First-principles data

According to CCSD(T)//ωB97X-D3(BJ), the gas-phase dissociative ionization e⁻ + SeCl(NEtMe) → SeCl⁺ + NEtMe + 2 e⁻ (remark: not checked against measurements) has a thermochemical threshold energy at 0 K of 11.72 eV.

At the DFT-r2SCAN level, the (C(O) + V(O)) complex in Hf1 O4 Zr1 (Pc) (chemically ordered alloy, most stable configuration at every charge state) (remark: not checked against measurements) shows a lowest principal value of the elastic dipole (positive if it expands the crystal) (charge 0) of -5.2 eV, a middle principal value of the elastic dipole (positive if it expands the crystal) (charge 0) of 8.6 eV and a highest principal value of the elastic dipole (positive if it expands the crystal) (charge 0) of 14.4 eV.

At the DD-RSH-CAM level, a P(O) center in sinoite (Si2ON2) (remark: this method missed its lab check on levels) shows a zero phonon line (electron capture at charge 0) of 4.07 eV, a relaxation energy (electron capture at charge 0) of 0.95 eV, a mean phonon energy (electron capture at charge 0) of 75 meV, a lower bound on the Huang Rhys factor (electron capture at charge 0) of 12.6, a classical barrier to nonradiative capture (electron capture at charge 0) of 2.56 eV and an emission peak if radiative (electron capture at charge 0) of 3.12 eV.

At the PBE0-D3(BJ) on r2SCAN+rVV10 geometries level, the reaction Si-N + NH3 → Si-NH2 + H-N of one molecule with one Si-N bond in hydrogenated amorphous silicon carbonitride (a-SiCN:H, 39 at.% H, Si36N22C28H54 cell) (breaking one 1.79 Å bond picked to give a low-energy product, where the target Si has 4 bonds to N and the outgoing N has 3 to Si, the breaking one meeting the others at 112° and 127°) (remark: not checked against measurements; the glass is a bond-switching model) shows an energy of the molecule beside the bond before it reacts (relative to the free gas and the empty glass) of -0.39 eV.

At the DD-RSH-CAM level, a Te(P) center in zinc-blende InP (F-43m) (remark: this method missed its lab check) shows a highest stable charge of 1 e and a lowest stable charge of 0.00 e.

According to r2SCAN-D4//ωB97X-D3(BJ), the gas-phase dissociative electron attachment e⁻ + MoCpMe(CO)3 → MoCp(CO)3⁻ + CH3 (remark: not checked against measurements) has a thermochemical threshold energy at 0 K of -0.88 eV.

At the PBEsol ΔSCF on r2SCAN+rVV10 geometries level, a C atom (in C8H20MoN3; bonded to 3 H and C; one of 6 alike) of the adsorbed product of the step O-Mo(NtBu)2(NMe2)* + NH3 → O-Mo(NtBu)2(NH2)* + HNMe2 (earlier: Mo(NtBu)2(NMe2)2 binds at O-H and loses NMe2 as HNMe2) on α-cristobalite SiO2(101) surface with 4.9 single silanol groups per nm² (at a coverage of 0.61/nm²) (remark: its lab check passed, but had no case like this; the product may have lower forms) shows a core-level C 1s binding energy (from the vacuum level of the adsorbate-free surface, calibrated to one measured line) of 290.17 eV.

At the r2SCAN-D4/SMD//B3LYP-D4 level, the aqueous oxidation of the Si-Si bond of Si(OH)-Si at a corner of a ten-atom cage cut from silicon and capped with H, as on a (111) face (a cluster model of silicon) by HO2⁻ (1 M etchant, +3 explicit H2O, multi-step oxidation) (remark: this method missed its lab check) shows a Gibbs energy barrier at 25 °C (largest rise from the reactants or any minimum reached first) of 41.2 kJ/mol and a log10 of the Eyring rate per bond in s⁻¹ (25 °C, 1 mol/L of etchant) of 5.6.

According to r2SCAN+rVV10, the reaction Si-H* + MoO2Cl2 → Si-MoO2Cl* + HCl (with one of its O inserted into a bond of the surface) on Si(100)-(2×1), with one H on each dimer atom (1.18 nm² cell) (remark: not checked against measurements; other bonds change too) has a reaction energy (from the separated reactants to the adsorbed products) of 0.21 eV.

According to RPBE//rev-vdW-DF2, H adatom overlayer on Ir(211) (cell cross-section 1.09 nm^2) has a mean formation energy per adsorbate (16.4 per nm², against H2(g)) of -0.37 eV, a mean formation energy per adsorbate (20.1 per nm², against H2(g)) of -0.34 eV, a mean formation energy per adsorbate (21.9 per nm², against H2(g)) of -0.33 eV and a mean formation energy per adsorbate (23.8 per nm², against H2(g)) of -0.30 eV.

At the rev-vdW-DF2//r2SCAN+rVV10 level, the etch step (*Ge)(*GeCl)(*Si)SiCl + Cl(g) → (*Ge)(*Si)SiCl2 + *GeCl• (Cl• breaking the Si-Ge dimer bond, from the Si side) on Si0.5Ge0.5(100)-(2×1), with one Cl on each dimer atom (1.22 nm^2 surface supercell) (remark: not checked against measurements; one random arrangement of the alloy; without the halogen atom's spin-orbit coupling) shows an adsorption energy before reaction (negative if bound) of -0.36 eV and a reaction energy (from the separated reactants to the product) of -1.91 eV.

According to DFT-HSE06, the (Li(Zn) + V(Zn)) complex in wurtzite ZnO (P63mc) (charge -2, spin 1/2, about C1 symmetry, nucleus: Li with 4 O at 1.92 to 1.98 Å, part of the defect, 1.98 Å from the atom with the most spin) has an isotropic ⁷Li hyperfine coupling a of -3.14 MHz, an axial ⁷Li hyperfine coupling b (A∥ = a + 2b) of 3.02 MHz, a quadrupole coupling eQVzz/h of ⁷Li of -0.13 MHz, a net spin on the atom (in its Voronoi cell) of -0.002 electrons and a net p spin on the atom (in its PAW sphere) of -0.001 electrons.

At the r2SCAN ΔSCF on r2SCAN+rVV10 geometries level, a Mo atom (bonded to 2 O and 2 Cl, and to 2 O of the surface) of intact adsorbed MoO2Cl2 on bare amorphous InGaZnO4 (coverage 0.86 per nm²) (remark: its lab check passed, but had no case like this; one small patch, and a learned potential made the glass; partly dissociated, with a bond stretched by over 18%; its calibration, in a metal, may not carry over; at best metastable, as a reacted form is lower; less sure, as electrons probably drifted into a level that the hole pulls down; functionals disagree widely; less sure for a transition metal in a compound) shows a core-level Mo 3d5/2 binding energy (from the vacuum level of the adsorbate-free surface, calibrated to one measured line) of 238.70 eV.

At the DFT-r2SCAN level, a free-standing 0.67 nm thick (110) film of Rh (Fm-3m) (5 atomic layers, with 9.8 Cl atoms/nm² adsorbed in an ordered layer on the top face, 300 K, current along [1-10]) (remark: not checked against measurements; magnetic here, unlike the bulk, perhaps spuriously; functionals differ widely on its moments; the adsorbed atoms are so close that they probably repel and overlap) shows a ballistic conductance per width of 14.7 G₀/nm, a ballistic conductance per cross-sectional area of 1.69 ×10¹⁵ S/m², a ratio to the bulk's ballistic conductance per area of 0.730, a ratio to the bulk's conductivity (at the same constant relaxation time) of 0.541, a share of the ballistic conductance in the majority spin channel of 57 % and a ratio to the clean film's ballistic conductance (along the same crystal direction) of 1.09.

According to r2SCAN+rVV10//rev-vdW-DF2, the reaction MoOBr2* → MoOBr* + Br* on Si-terminated tetragonal MoSi2(112) (remark: the same calculation in rev-vdW-DF2 missed its lab check; no saddle, as the path falls straight to the products) has an energy of the proposed path's top above the adsorbed reactant of 0.04 eV.

At the transition-state theory on rev-vdW-DF2//r2SCAN+rVV10 level, trimethylamine adsorbed on pristine (100) surface of TiN (simulation cell cross-section 1.16 nm²) (remark: not checked against measurements) shows a Arrhenius activation energy of molecular desorption (250 °C) of 0.85 eV, a log10 of the rate constant of molecular desorption in s⁻¹ (150 °C) of 6.8, a log10 of the rate constant of molecular desorption in s⁻¹ (250 °C) of 8.7, a log10 of the rate constant of molecular desorption in s⁻¹ (350 °C) of 10.0 and a log10 of the rate constant of molecular desorption in s⁻¹ (450 °C) of 10.9.

At the ωB97X-D3(BJ) level, gaseous As(OH)3⁺ (doublet, cation of: trihydroxyarsine) shows a As-O distance (center to ligand) of 1.708 Å and a O-As-O angle of 106 degrees.

According to CCSD(T)//ωB97X-D3(BJ), the ionizing electron–CF3CH2OH collision producing CF3CH2 + OH⁺ + 2e in the gas phase (parent molecule: 2,2,2-trifluoroethanol) has a thermochemical threshold energy at 0 K of 16.94 eV.

At the r2SCAN+rVV10 level, adsorbed N2O on an isolated S-deficient MoS2 monolayer, one out of every 16 upper-face S atoms being absent (molecularly adsorbed at 0.72 per nm²) (remark: at best metastable, as a reacted form is lower in r2SCAN+rVV10) shows a net Bader charge on the adsorbate of -0.93 e and a vacuum level shift on adsorption of 0.10 eV.

According to transition-state theory on optB88-vdW//r2SCAN+rVV10 (no better than guessing on published processes), the initial uptake of tricarbonyl(2,3-dimethylbutadiene)ruthenium after the inhibitor acetylacetone (enol) (100 Pa; a full layer wherever it stays) on uncovered Ru(0001) compared with a SiOCH surrogate, methylated amorphous SiO2 carrying 2.8 Si-bound CH3 and 1.4 OH per nm² (precursor pressure at the surface 10 Pa) (remark: r2SCAN+rVV10 missed its lab check on sticking probabilities; first steps on ideal surfaces, not a film's selectivity; one patch of a glass that a learned potential made; the slab may have a lower form; this approach missed its lab check on selectivity; uptake on Ru(0001) may be too high; uptake on SiOCH may be too low) has a log10 of the uptake rate on Ru(0001) over that on SiOCH (150 °C) of -6.8.

According to ωB97M-V/C-PCM//B3LYP-D4, silicon oxidation by aqueous H2O2 in the cluster approximation (Si-Si bond of Si(SiH3)2(OH)-SiH3) (1 M etchant, +3 explicit H2O, multi-step oxidation) (remark: this method missed its lab check) has a Gibbs energy barrier at 25 °C (largest rise from the reactants or any minimum reached first) of 110.0 kJ/mol and a log10 of the Eyring rate per bond in s⁻¹ (25 °C, 1 mol/L of etchant) of -6.5.

According to r2SCAN on r2SCAN+rVV10 geometries, one H2O molecule in hydrogen-free silicon oxycarbide glass with 9 atomic percent carbon (simulated as Si42C10O64) (one amorphous cell, at its Si14C2O12 ring bottleneck, nearest atom 2.95 Å from the center in the gas-free matrix, minimum penetrant–matrix distance H–O 2.17 Å) (remark: not checked against measurements; the glass is a bond-switching model; for the intact gas, which may also react with the glass) has a barrier to permeation (highest point of the easiest path through the glass, relative to the free gas) of -0.15 eV and a barrier to diffusion (highest point of the easiest path through the glass, relative to the lowest site) of 0.29 eV.

According to ωB97M-V//ωB97X-D3(BJ), the gas-phase reaction NH3 + Si(OH)(OSiH3)3 → H2O + Si(NH2)(OSiH3)3 (second reactant: a molecular model of a lone silanol; surface modeled: silica) (remark: not checked against measurements) has an activation enthalpy at 298 K (from separated reactants, singlet path) of 123.5 kJ/mol.

According to r2SCAN ΔSCF on r2SCAN+rVV10 geometries, a surface As atom (bonded to 3 Ga, and to Mo of the adsorbate; 0.3 Å below the adsorbate-free surface's top heavy atom) beside intact adsorbed MoO2Cl2 on bare, unpassivated (110) GaAs (at a coverage of 0.74/nm²) (remark: its lab check passed, but had no case like this) has a core-level As 3d5/2 binding-energy shift (relative to the substrate's own line) of 0.27 eV, an initial-state part of the As 3d5/2 shift (relative to the substrate's own line) of 0.28 eV and a final-state (screening) part of the As 3d5/2 shift (relative to the substrate's own line) of -0.01 eV.